Computed values

We ran r2SCAN meta-GGA on a Ga atom (neighbours O at 1.88, 1.91, 1.93, 1.99 and 1.99 Å; nearest metal In at 2.71 Å; 4.28 Å from the defect) at an O vacancy (charge +1; the missing O was bonded to 3 Ga; nearest metals Ga at 1.7 Å, Ga at 1.9 Å, Ga at 2.6 Å, Ga at 3.4 Å and Zn at 3.4 Å) in amorphous In-Ga-Zn-O (In:Ga:Zn = 1:2:1) (remark: not checked against measurements; a learned potential made the glass; this method's Ga and In couplings were 30 to 70% too small in two measured radicals; the isotropic part lacks core polarization; this form is never the stable one in HSE06) and found that its isotropic average Tr(A)/3 of the ⁶⁹Ga hyperfine tensor is 24.1 MHz, its smallest-magnitude principal value of the ⁶⁹Ga hyperfine tensor is 22.2 MHz, its intermediate-magnitude ⁶⁹Ga A-tensor principal component is 22.7 MHz and its ⁶⁹Ga hyperfine principal value (largest in magnitude) is 27.3 MHz.
When a Ga atom (neighbours O at 1.83, 1.84 and 1.88 Å; nearest metal Zn at 2.89 Å; 1.74 Å from the defect) at an O vacancy (charge +1; the missing O was bonded to 1 In, 1 Ga and 1 Zn; nearest metals Ga at 1.7 Å, In at 1.9 Å, Zn at 2.0 Å, Ga at 3.2 Å and Zn at 3.5 Å) in amorphous In-Ga-Zn-O (In:Ga:Zn = 2:1:1) is calculated with LAK on r2SCAN geometries (remark: not checked against measurements; a learned potential made the glass; the isotropic part lacks core polarization; this form is never the stable one in HSE06), the isotropic average Tr(A)/3 of the ⁶⁹Ga hyperfine tensor is 728 MHz, the smallest-magnitude principal value of the ⁶⁹Ga hyperfine tensor is 683 MHz, the intermediate-magnitude ⁶⁹Ga A-tensor principal component is 685 MHz and the ⁶⁹Ga hyperfine principal value (largest in magnitude) is 817 MHz.
When a Ga atom (neighbours O at 1.85, 1.85, 1.86 and 1.89 Å; nearest metal Ga at 3.02 Å; 4.64 Å from the defect) at an O vacancy holding one H (charge 0; as H on metal; the missing O was bonded to 3 Ga; nearest metals Ga at 1.8 Å, Ga at 2.0 Å, Ga at 2.1 Å, Ga at 3.2 Å and Ga at 3.4 Å) in a-Ga2O3 is calculated with LAK on r2SCAN geometries (remark: not checked against measurements; a learned potential made the glass; the isotropic part lacks core polarization; this form is never the stable one in HSE06), the isotropic average Tr(A)/3 of the ⁶⁹Ga hyperfine tensor is 48.2 MHz, the smallest-magnitude principal value of the ⁶⁹Ga hyperfine tensor is 45.9 MHz, the intermediate-magnitude ⁶⁹Ga A-tensor principal component is 46.0 MHz and the ⁶⁹Ga hyperfine principal value (largest in magnitude) is 52.7 MHz.
We ran r2SCAN meta-GGA on a Ga atom (neighbours O at 1.80, 1.84 and 1.91 Å; nearest metal Ga at 2.77 Å; 1.78 Å from the defect) with the most spin in its sphere at an O vacancy (charge +1; the missing O was bonded to 3 Ga; nearest metals Ga at 1.7 Å, Ga at 1.8 Å, Ga at 2.3 Å, Ga at 2.7 Å and Ga at 3.4 Å) in amorphous In-Ga-O with In:Ga = 1:5 (remark: not checked against measurements; a learned potential made the glass; the structure isn't a minimum in HSE06; this method's Ga and In couplings were 30 to 70% too small in two measured radicals; the isotropic part lacks core polarization; this form is never the stable one in HSE06) and found that its isotropic average Tr(A)/3 of the ⁶⁹Ga hyperfine tensor is 1399 MHz, its smallest-magnitude principal value of the ⁶⁹Ga hyperfine tensor is 1343 MHz, its intermediate-magnitude ⁶⁹Ga A-tensor principal component is 1346 MHz and its ⁶⁹Ga hyperfine principal value (largest in magnitude) is 1507 MHz.
When a Ga atom (neighbours O at 1.82, 1.85, 1.86 and 1.89 Å; nearest metal Ga at 3.14 Å; 4.35 Å from the defect) at an O vacancy (charge +1; the missing O was bonded to 1 In and 2 Ga; nearest metals In at 1.2 Å, Ga at 2.6 Å, Ga at 3.1 Å, Ga at 3.3 Å and Zn at 3.4 Å) in amorphous In-Ga-Zn oxide (In:Ga:Zn = 1:4:1) is calculated with HSE06 on r2SCAN geometries (remark: not checked against measurements; a learned potential made the glass; this method's Ga and In couplings were 30 to 70% too small in two measured radicals; the isotropic part lacks core polarization; this form is never the stable one in HSE06), the isotropic average Tr(A)/3 of the ⁶⁹Ga hyperfine tensor is 38.7 MHz, the smallest-magnitude principal value of the ⁶⁹Ga hyperfine tensor is 35.7 MHz, the intermediate-magnitude ⁶⁹Ga A-tensor principal component is 36.2 MHz and the ⁶⁹Ga hyperfine principal value (largest in magnitude) is 44.3 MHz.
We ran HSE06 on r2SCAN geometries on a Ga atom (neighbours O at 1.82, 1.83, 1.86 and 1.93 Å; nearest metal Ga at 3.03 Å; 4.93 Å from the defect) at an O vacancy (charge +1; the missing O was bonded to 2 Ga and 1 Zn; nearest metals Ga at 1.9 Å, Zn at 2.0 Å, Ga at 2.2 Å, Ga at 3.2 Å and Ga at 3.5 Å) in amorphous Ga-Zn oxide (Ga:Zn = 2:1) (remark: not checked against measurements; a learned potential made the glass; this method's Ga and In couplings were 30 to 70% too small in two measured radicals; the isotropic part lacks core polarization; this form is never the stable one in HSE06) and found that its isotropic average Tr(A)/3 of the ⁶⁹Ga hyperfine tensor is 45.7 MHz, its smallest-magnitude principal value of the ⁶⁹Ga hyperfine tensor is 43.7 MHz, its intermediate-magnitude ⁶⁹Ga A-tensor principal component is 44.3 MHz and its ⁶⁹Ga hyperfine principal value (largest in magnitude) is 49.1 MHz.
When a Ga atom (neighbours O at 1.81, 1.85, 1.85 and 1.93 Å; nearest metal Zn at 2.88 Å; 6.28 Å from the defect) at an O vacancy holding one H (charge 0; as H on metal; the missing O was bonded to 1 In, 1 Ga and 1 Zn; nearest metals Zn at 1.8 Å, In at 2.4 Å, Ga at 2.8 Å, In at 3.2 Å and Zn at 3.4 Å) in reduced-density amorphous InGaZnO4 (ρ = 5.53 g cm⁻³) is calculated with LAK on r2SCAN geometries (remark: not checked against measurements; a learned potential made the glass; it may ionize in a larger cell; the isotropic part lacks core polarization; this form is never the stable one in HSE06), the isotropic average Tr(A)/3 of the ⁶⁹Ga hyperfine tensor is 58.9 MHz, the smallest-magnitude principal value of the ⁶⁹Ga hyperfine tensor is 57.2 MHz, the intermediate-magnitude ⁶⁹Ga A-tensor principal component is 57.4 MHz and the ⁶⁹Ga hyperfine principal value (largest in magnitude) is 62.1 MHz.
We ran HSE06 on r2SCAN geometries on a Ga atom (neighbours O at 1.86, 1.86, 1.88 and 1.89 Å; nearest metal Ga at 2.94 Å; 4.07 Å from the defect) at an O vacancy holding two H (charge +1; as one H on metal and a hydroxyl; the missing O was bonded to 3 Ga; nearest metals Ga at 1.8 Å, Ga at 1.9 Å, Ga at 2.3 Å, Zn at 2.8 Å and Ga at 3.0 Å) in amorphous Ga-Zn-O with Ga:Zn = 5:1 (remark: not checked against measurements; a learned potential made the glass; this method's Ga and In couplings were 30 to 70% too small in two measured radicals; the isotropic part lacks core polarization; this form is never the stable one in HSE06) and found that its isotropic average Tr(A)/3 of the ⁶⁹Ga hyperfine tensor is 35.2 MHz, its smallest-magnitude principal value of the ⁶⁹Ga hyperfine tensor is 33.8 MHz, its intermediate-magnitude ⁶⁹Ga A-tensor principal component is 34.3 MHz and its ⁶⁹Ga hyperfine principal value (largest in magnitude) is 37.3 MHz.
We ran LAK on r2SCAN geometries on a Ga atom (neighbours O at 1.82, 1.83, 1.88 and 1.88 Å; nearest metal Ga at 3.01 Å; 4.22 Å from the defect) at an O vacancy (charge +1; the missing O was bonded to 2 Ga and 2 Zn; nearest metals Ga at 1.9 Å, Zn at 1.9 Å, Zn at 2.5 Å, Zn at 3.0 Å and Ga at 3.1 Å) in amorphous Ga-Zn-O with Ga:Zn = 1:1 (remark: not checked against measurements; a learned potential made the glass; the isotropic part lacks core polarization; this form is never the stable one in HSE06) and found that its isotropic average Tr(A)/3 of the ⁶⁹Ga hyperfine tensor is 83.0 MHz, its smallest-magnitude principal value of the ⁶⁹Ga hyperfine tensor is 79.0 MHz, its intermediate-magnitude ⁶⁹Ga A-tensor principal component is 79.0 MHz and its ⁶⁹Ga hyperfine principal value (largest in magnitude) is 92.0 MHz.
We ran HSE06 on r2SCAN geometries on a Ga atom (neighbours O at 1.86, 1.87, 1.90, 1.94 and 2.22 Å; nearest metal Ga at 3.15 Å; 4.26 Å from the defect) at an O vacancy holding one H (charge 0; as H on metal; the missing O was bonded to 3 In; nearest metals In at 1.9 Å, In at 2.1 Å, Ga at 3.2 Å, In at 3.3 Å and In at 3.5 Å) in amorphous In-Ga-O with In:Ga = 1:1 (remark: not checked against measurements; a learned potential made the glass; it may ionize in a larger cell; this method's Ga and In couplings were 30 to 70% too small in two measured radicals; the isotropic part lacks core polarization; this form is never the stable one in HSE06) and found that its isotropic average Tr(A)/3 of the ⁶⁹Ga hyperfine tensor is 104 MHz, its smallest-magnitude principal value of the ⁶⁹Ga hyperfine tensor is 99.0 MHz, its intermediate-magnitude ⁶⁹Ga A-tensor principal component is 100 MHz and its ⁶⁹Ga hyperfine principal value (largest in magnitude) is 112 MHz.
When a Ga atom (neighbours O at 1.81, 1.81 and 1.89 Å; nearest metal Zn at 3.01 Å; 1.77 Å from the defect) with the most spin in its sphere at an O vacancy (charge +1; the missing O was bonded to 1 In, 1 Ga and 1 Zn; nearest metals Ga at 1.8 Å, Zn at 1.9 Å, In at 2.4 Å, Zn at 3.3 Å and Zn at 3.4 Å) in amorphous In-Ga-Zn-O (In:Ga:Zn = 2:1:2) is calculated with LAK on r2SCAN geometries (remark: not checked against measurements; a learned potential made the glass; the isotropic part lacks core polarization; this form is never the stable one in HSE06), the isotropic average Tr(A)/3 of the ⁶⁹Ga hyperfine tensor is 710 MHz, the smallest-magnitude principal value of the ⁶⁹Ga hyperfine tensor is 655 MHz, the intermediate-magnitude ⁶⁹Ga A-tensor principal component is 659 MHz and the ⁶⁹Ga hyperfine principal value (largest in magnitude) is 815 MHz.
When a Ga atom (neighbours O at 1.87, 1.88 and 1.89 Å; nearest metal Zn at 2.69 Å; 1.77 Å from the defect) with the most spin in its sphere at an O vacancy (charge +1; the missing O was bonded to 2 Ga and 2 Zn; nearest metals Zn at 1.4 Å, Ga at 1.8 Å, Zn at 2.3 Å, Ga at 2.3 Å and Ga at 3.4 Å) in amorphous In-Ga-Zn-O (In:Ga:Zn = 1:3:2) is calculated with HSE06 on r2SCAN geometries (remark: not checked against measurements; a learned potential made the glass; this method's Ga and In couplings were 30 to 70% too small in two measured radicals; the isotropic part lacks core polarization; this form is never the stable one in HSE06), the isotropic average Tr(A)/3 of the ⁶⁹Ga hyperfine tensor is 2352 MHz, the smallest-magnitude principal value of the ⁶⁹Ga hyperfine tensor is 2275 MHz, the intermediate-magnitude ⁶⁹Ga A-tensor principal component is 2280 MHz and the ⁶⁹Ga hyperfine principal value (largest in magnitude) is 2502 MHz.
When a Ga atom (neighbours O at 1.84, 1.84, 1.87 and 1.88 Å; nearest metal Ga at 3.02 Å; 2.66 Å from the defect) at interstitial H (charge 0; as H on metal; nearest metals Zn at 1.8 Å, Zn at 2.3 Å, Zn at 2.4 Å, Ga at 2.7 Å and Ga at 2.8 Å) in amorphous Ga-Zn-O with Ga:Zn = 1:2 is calculated with r2SCAN meta-GGA (remark: a learned potential made the glass; the structure isn't a minimum in HSE06; this method's Ga and In couplings were 30 to 70% too small in two measured radicals; the isotropic part lacks core polarization; this form is never the stable one in HSE06), the isotropic average Tr(A)/3 of the ⁶⁹Ga hyperfine tensor is -39.4 MHz, the smallest-magnitude principal value of the ⁶⁹Ga hyperfine tensor is -38.2 MHz, the intermediate-magnitude ⁶⁹Ga A-tensor principal component is -39.0 MHz and the ⁶⁹Ga hyperfine principal value (largest in magnitude) is -40.9 MHz.
We ran LAK on r2SCAN geometries on a Ga atom (neighbours O at 1.83 and 1.83 Å; H at 1.76 Å; nearest metal Zn at 2.81 Å; 1.76 Å from the defect) with the most spin in its sphere at an O vacancy holding one H (charge 0; as H on metal; the missing O was bonded to 2 In and 1 Ga; nearest metals Ga at 1.9 Å, In at 2.0 Å, In at 2.3 Å, Ga at 3.3 Å and Zn at 3.4 Å) in amorphous In-Ga-Zn-O (In:Ga:Zn = 3:2:1) (remark: not checked against measurements; a learned potential made the glass; it may ionize in a larger cell; the isotropic part lacks core polarization; this form is never the stable one in HSE06) and found that its isotropic average Tr(A)/3 of the ⁶⁹Ga hyperfine tensor is 3236 MHz, its smallest-magnitude principal value of the ⁶⁹Ga hyperfine tensor is 3155 MHz, its intermediate-magnitude ⁶⁹Ga A-tensor principal component is 3160 MHz and its ⁶⁹Ga hyperfine principal value (largest in magnitude) is 3393 MHz.